Simulation summary

With DFT (PBE), we obtain for C substituting for N (site 4 of 8) in In3Ga4AlN8 (Pm) (12.5% C) an a of 5.819 Å, a cell parameter along the b axis of 3.318 Å, a c lattice constant of 11.00 Å, an average distance from the dopant site to its 4 nearest neighbors of 2.095 Å and a relative change in volume per atom of 1.403 %.